Calculated properties

AM05 gives a neutral C interstitial in RuNi4 in I4/m (30-atom cell, Ru-rich) (remark: doubtful: it includes the strain energy of another functional's geometry) a defect formation energy of 0.53 eV.
r²SCAN+D3(BJ) predicts that a neutral vacancy on the antimony sublattice (VSb) (site 1 of 2) in La8Sb5Te in I-4 (28-atom simulation cell, with respect to the elemental phases) has a defect formation energy of 4.23 eV.
HSE06 hybrid DFT gives Ag2AlF5(010) in Immm (film thickness 14.0 Å) an electron affinity of 4.96 eV.
vdW-DF-C09 predicts that Sr2La2O5 in Cmce (remark: doubtful) has a hole mass (harmonic mean over directions) of 1.536 m_e.
r2SCAN meta-GGA predicts that Ag5Cu4(010) in Fmmm (film thickness 4.0 Å) has a mean distance to the nearest neighbour of 2.575 Å, a distance between the film's outermost nuclei of 2.070 Å and a shortest distance between two atoms of 2.374 Å.
SCAN+rVV10 gives gallium incorporated on the germanium sublattice (GaGe) in Cr3Ge in Pm-3n (1 out of 8) a density of states within about 0.4 eV of the Fermi level of 0.716 states/eV per atom.
r²SCAN+SOC gives the (010) surface of YWN3 in Ama2 (7.2 Å film) (remark: doubtful: it includes the strain energy of another functional's geometry) a surface energy of 1.09 J/m².
PBEsol+D3(BJ) predicts that a neutral vacancy on the phosphorus sublattice (VP) (next to 4 B) in Al2B4N3P3 in C222 (48-atom simulation cell, with respect to the elemental phases) (remark: doubtful: it includes the strain energy of another functional's geometry) has a defect formation energy of 2.71 eV.
PET-OMAD-S (machine-learned potential) gives Mg2Hg3Zn2SbTe6 in P1 (intermediate defect pair) (remark: doubtful: the cells may differ in a second way, such as a distortion that only some of them made, so their differences needn't come from the stated change) an interaction energy of the pair (negative for attraction) of 0.401 eV.
r²SCAN+SOC predicts that a neutral vacancy on the germanium sublattice (VGe) (site 2 of 3) in Ca2Pt3AuGe4 in P-4m2 (30-atom simulation cell, with respect to the elemental phases) (remark: doubtful: it includes the strain energy of another functional's geometry) has a defect formation energy of 1.17 eV.
HISS gives a neutral Fe vacancy in α-FeSO4 in Cmcm (36-atom cell) (remark: doubtful: the result may owe much to the strain of another method's geometry) a computed widest gap near the Fermi level of 1.309 eV and a computed gap between filled and empty levels of 1.309 eV.
r²SCAN+rVV10 predicts that CaHOF in Pmn2_1 has a volume of 12.0 Å³ per atom.
HSE03 predicts that lead incorporated on the tin sublattice (PbSn) in Nb6IrSn in Pm-3 (1 out of 4) has a density of states within about 0.4 eV of the Fermi level of 0.861 states/eV per atom.
r2SCAN meta-GGA predicts that a neutral zinc antisite on the chromium site (ZnCr) in MnZnCr4S8 in F-43m (28-atom simulation cell) (remark: doubtful: the moment doesn't fit the electron count, so bands are partly filled on this k-mesh) has a net spin moment of the cell of 11.78 μB and a largest spin moment on one atom of 4.094 μB.
HSE06 hybrid DFT gives chlorine incorporated on the sulfur sublattice (ClS) in Zn3SSe2 in Cc (1 out of 6) a computed widest gap near the Fermi level of 2.457 eV and a computed gap between filled and empty levels of 0.000 eV.
r2SCAN meta-GGA gives Zr4VCN4(110) in I4mm (film thickness 9.0 Å) a mean distance to the nearest neighbour of 2.161 Å, a distance between the film's outermost nuclei of 6.969 Å and a shortest distance between two atoms of 2.067 Å.